formula  symmetry  theory  remark  top optical phonon [cm-1]
MgLi2SiS4  I-42m  MACE-MPA-0 (machine-learned potential)  without LO-TO splitting  495